Calculated properties

Crystal  Method  Remark  Mean barrier height ⟨Φ_B⟩ [eV]  Smallest buckling of any nitride plane [Å]  2DEG depth [Å]
HfN on nitride planes Al·Al·Ga·Al·Ga·Al·Ga·Al·Ga·Al on GaN at −2% strain, In in channel plane 4  DFT (PBEsol)  planes in order from the GaN  0.987  0.59  7.87
NbN/AlN (6 ML)/GaN at −1% strain with In in channel plane 4  Ours   (PBE)  planes in order from the GaN  1.73  0.59  8.10